r2SCAN+rVV10 run on PH3 adsorbed on bare Ge(111), with adatoms and rest atoms (2×2), intact molecule, surface coverage 0.60 nm^-2 finished: shortest nonbonded distance from adsorbate P to surface Ge = 3.57 Å, largest change in P-H bond length on adsorption = 0.001 Å